Computed values

| Formula | System | Functional | Remark | Result |
|---|---|---|---|---|
| bare RuAl(110) surface | Ta atom (bonded to 5 Cl, and to Al of the surface) of intact adsorbed TaCl5, θ = 1.00 nm⁻² | PBEsol ΔSCF on r²SCAN+rVV10 geometries | not checked against measurements; at best metastable, as a reacted form is lower; less sure for a transition metal in a compound | shift in Ta 4f7/2 core ionisation energy (binding energy plus adsorbate-free surface work function) relative to tantalum attached to 5 Cl in TaCl5 gas -4.28 eV |
| adsorbate-free cubic-phase TaN(100) with structural distortion | surface Ta atom (bonded to 5 N, and to O of the adsorbate; 0.5 Å below the adsorbate-free surface's top heavy atom) beside reacted acetic acid (split into C2H3O (on Ta) and OH (on Ta)), θ = 0.65 nm⁻² | RPBE ΔSCF on r²SCAN+rVV10 geometries | its lab check passed, but had no case like this; the thin slab distorts; the surface is metastable, as it has a lower form; the slab is probably too thin, so it may be 0.4 eV off; other products may be lower | Ta 4f7/2 binding energy shift relative to the substrate peak 0.31 eV |
| 0.25 ML O(fcc)/Ir(111)-(2×2) | Ta atom (in Cl4Ta; bonded to 4 Cl, and to O and 2 Ir of the surface) of reacted TaCl5 (split into Cl4Ta (on Ir and O) and Cl (on Ir)), θ = 0.98 nm⁻² | RPBE ΔSCF on r²SCAN+rVV10 geometries | not checked against measurements; other products may be lower; less sure for a transition metal in a compound | shift in Ta 4f7/2 core ionisation energy (binding energy plus adsorbate-free surface work function) relative to tantalum attached to 5 Cl in TaCl5 gas -3.70 eV |
| amorphous InGaZnO4 with 6.9 OH per nm² | Ta atom (in Cl3HOTa; bonded to O and 3 Cl, and to 2 O of the surface) of the adsorbed product of the step O-TaCl4* + H2O → O-TaCl3(OH)* + HCl (earlier: TaCl5 binds at O-H and loses Cl as HCl), coverage 0.86 per nm² | r²SCAN ΔSCF on r²SCAN+rVV10 geometries | not checked against measurements; one small patch, and a learned potential made the glass; the surface is metastable, as it has a lower form; the product may have lower forms; less sure, as electrons probably drifted into a level that the hole pulls down; less sure for a transition metal in a compound | tantalum 4f7/2 core-electron binding energy shift (ΔCEBE) from Ta bonded to 5 Cl in gaseous TaCl5 -2.07 eV; final-state relaxation contribution to the Ta 4f7/2 chemical shift from tantalum bonded to 5 chlorine atoms in the free TaCl5 molecule -0.84 eV |
| clean Si(100)-p(2×2) surface with asymmetric dimers | Ta atom (in Cl4Ta; bonded to 4 Cl, and to Si of the surface) of reacted TaCl5 (split into Cl4Ta (on Si) and Cl (on Si)), θ = 0.85 nm⁻² | HSE06 ΔSCF on r²SCAN+rVV10 geometries | not checked against measurements; other products may be lower; less sure, as electrons probably drifted into a level that the hole pulls down; less sure for a transition metal in a compound | tantalum 4f7/2 core-electron binding energy shift (ΔCEBE) from Ta bonded to 5 Cl in gaseous TaCl5 -3.62 eV |
| non-crystalline Al2O3 carrying 7.2 OH per nm² of surface | Ta atom (bonded to 5 F, and to 3 O of the surface) of intact adsorbed TaF5, θ = 0.90 nm⁻² | HSE06 ΔSCF on r²SCAN+rVV10 geometries | not checked against measurements; one small patch, and a learned potential made the glass; the surface is metastable, as it has a lower form; a bond of the surface opens; less sure for a transition metal in a compound | tantalum 4f7/2 core-electron binding energy shift (ΔCEBE) from Ta bonded to 5 F in gaseous TaF5 -3.31 eV |
| SiO2(101) (α-cristobalite, single SiOH: 4.9 nm⁻²) | Ta atom (in Cl3H3HfO4Ta; bonded to 4 O, and to O of the surface) of the adsorbed product of the step Ta-O-H* + HfCl4 → Ta-O-HfCl3* + HCl (earlier: TaCl5 binds at O-H and loses Cl as HCl, then H2O replaces the grafted group's Cl with OH, releasing HCl (four times)), θ = 0.61 nm⁻² | HSE06 ΔSCF on r²SCAN+rVV10 geometries | not checked against measurements; the product may have lower forms; less sure for a transition metal in a compound | tantalum 4f7/2 core-electron binding energy shift (ΔCEBE) from Ta bonded to 5 Cl in gaseous TaCl5 -1.12 eV |
| clean (010) face of orthorhombic NiSi (Pnma, shortest axis b) | Ta atom (in Cl3Ta; bonded to 3 Cl, and to Si and 2 Ni of the surface) of reacted TaCl5 (split into Cl3Ta (on Ni and Si) and 2 × Cl (on Si)), θ = 0.89 nm⁻² | PBEsol ΔSCF on r²SCAN+rVV10 geometries | not checked against measurements; the thin slab distorts; the surface is metastable, as it has a lower form; other products may be lower; less sure for a transition metal in a compound | shift in Ta 4f7/2 core ionisation energy (binding energy plus adsorbate-free surface work function) relative to tantalum attached to 5 Cl in TaCl5 gas -4.44 eV |
| bare Cu(111) | Ta atom (bonded to 5 Cl, and to 2 Cu of the surface) of intact adsorbed TaCl5, coverage 1.14 per nm² | PBEsol ΔSCF on r²SCAN+rVV10 geometries | not checked against measurements; less sure for a transition metal in a compound | shift in Ta 4f7/2 core ionisation energy (binding energy plus adsorbate-free surface work function) relative to tantalum attached to 5 Cl in TaCl5 gas -3.97 eV |
| W(110) (clean surface) | Ta atom (in C8H24N4Ta; bonded to 4 N, and to 2 W of the surface) of reacted Ta(NMe2)5 (split into C8H24N4Ta (on W) and C2H6N (on W)), θ = 0.88 nm⁻² | RPBE ΔSCF on r²SCAN+rVV10 geometries | not checked against measurements; other products may be lower; less sure for a transition metal in a compound | core-level Ta 4f7/2 binding-energy shift (relative to Ta bonded to 5 N in gaseous Ta(NMe2)5, after adding the adsorbate-free surface's work function) -1.05 eV |